Computed values

[r²SCAN] Rh₂Ge₃Te₃ [#148], (0001) surface: surface energy = 0.85 J m-2
[r2SCAN+rVV10] Na₂TeO₃ [#14], (012) surface: surface energy = 0.43 J m-2
[r²SCAN] LiZr₂Ta₂C₃O₂ [#156], (0001) surface: surface energy = 0.77 J m-2
[r²SCAN] HfMo₇ [#12], (112̄) surface: surface energy = 3.16 J m-2
[r2SCAN+rVV10] AgCuZnSnTe₄ [#82], (101) surface: surface energy = 0.49 J m-2
[r2SCAN+rVV10] Cs₂O [#164], (011̄3) surface: surface energy = 0.19 J m-2
[r2SCAN+rVV10] W(NH₃)O₃ [#7], (111̄) surface: surface energy = 0.83 J m-2
[r²SCAN] Sr₂Ta₂O₇ [#227], (111) surface (remark: may be polar): surface energy = 2.02 J m-2
[r²SCAN] Mg₁₇Zn₁₂ [#217], (310) surface: surface energy = 0.86 J m-2
[r²SCAN] Cu₂₄Al₇Sn [#139], (112) surface: surface energy = 1.41 J m-2
[r2SCAN+rVV10] Zn₂In₃Sn₂N₇ [#143], (0001) surface: surface energy = 1.73 J m-2
[PBEsol] ThSiS₄ [#122], (310) surface: surface energy = 0.43 J m-2
[r²SCAN] La₂Pd₅Si₂ [#123], (103) surface: surface energy = 1.32 J m-2
[PBEsol] Mo2Tc2C3 [P63/mmc], (20-23) surface: surface energy = 3.48 J m-2
[r²SCAN] GeSi7 [R-3m], (10-17) surface: surface energy = 1.44 J m-2
[r²SCAN] Mg₈Zn₃GaSe₁₂ [#8], (311) surface: surface energy = 0.44 J m-2
[r2SCAN+rVV10] Er₂RhSi₃ [#69], (113) surface: surface energy = 1.71 J m-2
[r²SCAN] ordered Mg₀.₂₅Zn₀.₇₅O [#31], (010) surface: surface energy = 1.14 J m-2
[r²SCAN] Ti₅CoSb₂ [#140], (310) surface: surface energy = 1.40 J m-2
[r2SCAN+rVV10] Li7BiS2 [Pnma], (101) surface (remark: may be polar): surface energy = 0.71 J m-2
[r²SCAN] Ti2P3 [R-3m], (10-17) surface: surface energy = 0.97 J m-2
[r²SCAN] AgCu2NbTe4 [P-42m], (111) surface (remark: may be polar): surface energy = 0.53 J m-2
[r²SCAN] Heusler Rh2MnSn [Fm-3m], (331) surface: surface energy = 1.71 J m-2
[r²SCAN] Hf2Ta4Rh5Ir2Sb7 [P1], (01-1) surface (remark: may be polar): surface energy = 1.84 J m-2